First-principles data

O vacancy with added H near the amorphous ZrO2/amorphous SiO2 interface, in the amorphous ZrO2, 1.2 Å away from interface 1 by r2SCAN (remark: one site in one model; not checked against measurements) => energy to release H to an interstitial site 4.6 Å into amorphous ZrO2, Fermi level at the CBM of amorphous ZrO2 -0.34 eV